When an isolated Sb adatom on Mo(211) is calculated with transition-state theory on RPBE with r2SCAN+rVV10's prefactor (remark: the same calculation in r2SCAN+rVV10 missed its lab check on barriers; the prefactor is assumed, and may be tenfold off), the exchange rate per path with a surface atom at 25 °C is 2.7e-14 s⁻¹, the exchange rate per path with a surface atom at 100 °C is 4.2e-09 s⁻¹, the exchange rate per path with a surface atom at 250 °C is 0.0034 s⁻¹ and the exchange rate per path with a surface atom at 400 °C is 6.5 s⁻¹.
We ran transition-state theory on RPBE with r2SCAN+rVV10's prefactor on an isolated Zn adatom on Cu(110) (remark: the same calculation in r2SCAN+rVV10 missed its lab check on barriers; the prefactor is assumed, and may be tenfold off) and found that its exchange rate per path with a surface atom at 25 °C is 1.1e+08 s⁻¹, its exchange rate per path with a surface atom at 100 °C is 7.9e+08 s⁻¹, its exchange rate per path with a surface atom at 250 °C is 7.7e+09 s⁻¹ and its exchange rate per path with a surface atom at 400 °C is 2.7e+10 s⁻¹.
When an isolated W adatom on Au(111) under 1.5% biaxial tensile strain is calculated with transition-state theory on RPBE with r2SCAN+rVV10's prefactor (remark: not checked against measurements; the adatom is metastable, as it's lower once it enters or rearranges the surface; the prefactor is assumed, and may be tenfold off), the exchange rate per path with a surface atom at 25 °C is 1.1e+11 s⁻¹.
When a lone W adatom on the Zr-alloyed Ta(110) surface, with Zr in 25% of top-layer sites is calculated with transition-state theory on r2SCAN+rVV10 (remark: not checked against measurements; the slab's magnetism may be an artefact; the added element's arrangement is assumed; the prefactor is assumed, and may be tenfold off), the exchange rate per path with a surface atom at 25 °C is 4.4e-24 s⁻¹, the exchange rate per path with a surface atom at 100 °C is 7.1e-17 s⁻¹, the exchange rate per path with a surface atom at 250 °C is 1.2e-08 s⁻¹ and the exchange rate per path with a surface atom at 400 °C is 0.00041 s⁻¹.
When a lone Mo adatom on the Pd-alloyed Al(111) surface, with Pd in 25% of top-layer sites is calculated with transition-state theory on r2SCAN+rVV10 (remark: not checked against measurements; the adatom is partly embedded, or the surface buckles under it; functionals disagree on its spin; the added element's arrangement is assumed; the prefactor is assumed, and may be tenfold off; only a scale, as the barrier is under 3 kT), the exchange rate per path with a surface atom at 25 °C is 1e+12 s⁻¹, the exchange rate per path with a surface atom at 100 °C is 1.4e+12 s⁻¹, the exchange rate per path with a surface atom at 250 °C is 2e+12 s⁻¹ and the exchange rate per path with a surface atom at 400 °C is 2.5e+12 s⁻¹.
We ran transition-state theory on PBEsol on an isolated Ir adatom on Pt(111) under 3% biaxial tensile strain (remark: not checked against measurements; functionals disagree on its spin; the prefactor is assumed, and may be tenfold off) and found that its exchange rate per path with a surface atom at 25 °C is 7.5 s⁻¹, its exchange rate per path with a surface atom at 100 °C is 1700 s⁻¹, its exchange rate per path with a surface atom at 250 °C is 800000 s⁻¹ and its exchange rate per path with a surface atom at 400 °C is 2.4e+07 s⁻¹.